DFT results

copper dialuminide (CuAl2) (I4/mcm, #140), C16 structure, in shear on (011) along [11-1], other stresses relaxed by r²SCAN -> modulus of rigidity at low strain 56 GPa
Al3Sc (Pm-3m), L12 structure, in shear on (110) along [001], other stresses relaxed by r²SCAN -> modulus of rigidity at low strain 87 GPa